* monoclinic ZrO₂, strontium on the zirconium site adjacent to chlorine on the oxygen site: HSE (remark: Cl_O–Sr_Zr(+1) is lower with its parts further apart) total magnetization for charge state q = +1 0 Bohr magnetons